HSE06+SOC run on GaSb/In0.4375Ga0.5625As0.125Sb0.875 heterostructure, coherently strained to (110)-oriented GaSb finished: valence band step from In0.4375Ga0.5625As0.125Sb0.875 to GaSb = -0.076 eV, calculated band gap Eg of In0.4375Ga0.5625As0.125Sb0.875 = 0.306 eV
r2SCAN run on CePaN2Se (Cm) finished: calculated Eg^dir = 0.20 eV, calculated band gap in the presence of spin-orbit coupling = 0.14 eV
r²SCAN+rVV10 shifted to the HSE06 gap run on NaScBr3 (P-1) finished: direct-transition absorption coefficient α(589 nm) = 8.4 per μm, ideal solar cell efficiency for a 0.5 μm thick absorber with direct absorption only = 31.8 %
r2SCAN run on Na4LiOsO6 (C2/m) finished: principal EFG component Vzz at the Os site = 9.87 ×10²¹ V/m², EFG asymmetry parameter η at the Os site = 0.57
r²SCAN+SOC run on Cr2N (I41/amd) finished: local orbital moment on Cr for spin quantisation along the c axis = -0.011 μ_B, Cr orbital magnetic moment (spin quantization axis along a) = -0.015 μ_B
r2SCAN run on V6CrAl (Pm-3) finished: mean spins by Hirshfeld partitioning (Cr) = 1.81 μB
r²SCAN+SOC run on ordered InSe0.75S0.25 (P6_3mc), hole-type charge carriers (remark: The undoped crystal's own electrons and holes change the coefficient by 10 μV/K or more up to 10¹⁸ per cm³ at 900 K, and the second set's often at heavier doping and lower temperature too. Those values hang on the gap, and on giving electrons and holes the same relaxation time. r2SCAN usually makes a gap too narrow. HSE06 gives these bands a gap of 1.25 eV) finished: Seebeck coefficient S at T = 300 K and doping concentration 1e+21 cm⁻³ = 18 μV K⁻¹
r²SCAN+SOC run on Cr3Se8 (R-3) finished: magnetocrystalline anisotropy energy per unit volume = 0.60 MJ/m³, E_MAE = 0.29 meV per magnetic atom, μ₀H_a = 3.7 T, magnetic hardness parameter κ = 2.15, upper bound on (BH)_max = 33 kJ/m³
r2SCAN run on MgPt2Au (P4/mmm), 197Au Mössbauer spectrum finished: quadrupolar splitting for Au = -1.32 mm/s, principal EFG component Vzz at the Au site = -12.5 ×10²¹ V/m², EFG asymmetry parameter η at the Au site = 0.00
HSE06 with a spin-orbit shift run on monolayer Bi2Te3 stacked on monolayer MoS2 finished: calculated band gap Eg of MoS2 = 2.074 eV, calculated band gap Eg of Bi2Te3 = 0.439 eV
r2SCAN run on Y4Mg3Ir2 (P2/m) finished: principal EFG component Vzz at the Ir site = 23.6 ×10²¹ V/m², EFG asymmetry parameter η at the Ir site = 0.59, Ir NQCC (absolute value) = 467 MHz, frequency of the uppermost Ir NQR line = 246 MHz
r²SCAN with HSE06 band edges run on CuNb13O33 (C2/m), O vacancy, site 4i at 0.2 0 0.53, in the growth that favours it most (remark: further charges may be stable; By its imaginary polar vibration the perfect crystal would distort at 0 K, and these numbers are for the undistorted form) finished: defect formation energy at mid-gap = 1.02 eV
r²SCAN+rVV10 with HSE06 band edges run on cubic BP (100) with a rock-salt NdTe (100) overlayer (remark: this method failed a lab check: a barrier's change between two metals on one substrate; 4f levels left out) finished: electron injection barrier = 1.48 eV, hole injection barrier = 0.46 eV
r2SCAN run on ScTaPt2 (Amm2) finished: principal EFG component Vzz at the Ta site = -1.96 ×10²¹ V/m², EFG asymmetry parameter η at the Ta site = 0.84
r²SCAN+rVV10 run on monolayer phosphorene on Al(111) finished: vacuum level shift on adding the 2D layer = 0.421 eV
r2SCAN run on Ti4AuSnC2 (P-6m2), 197Au Mössbauer spectrum finished: quadrupolar splitting for Au = -4.08 mm/s, principal EFG component Vzz at the Au site = -38.5 ×10²¹ V/m², EFG asymmetry parameter η at the Au site = 0.00